Crystal, Symmetry, System, Theory, Mean outward relaxation of the nearest neighbours around the defect [Å], Maximum displacement of a host atom from its unrelaxed position [Å]
EuRu2P2, I4/mmm, "neutral Eu vacancy, 25-atom cell", DFT (PBEsol), 0.001, 0.032